Formula & Case & Theory & Remark & Stable charge state q for all Fermi levels in the gap of the MoS$_{2}$ monolayer [e] \\
\hline
F substituting for the O of an O dangling bond backed by a single Si, near the a-SiO$_{2}$/monolayer MoS$_{2}$ interface & z = 3.4 Å into amorphous SiO$_{2}$, with z = 0 at interface 2 & HSE06+D3(BJ) & one site in one model; shallow levels aren't counted & 0.00 \\
near-interface V_O, amorphous Al$_{2}$O$_{3}$ on 1L MoS$_{2}$ & at a depth of 2.1 Å in amorphous Al$_{2}$O$_{3}$ from interface 1, 3-fold coordinated by Al & HISS & one site in one model; shallow levels aren't counted; a nearby site is lower; a lower state of another sort isn't counted; includes a wider rearrangement of the stack; a lower structure may be missing & 2 \\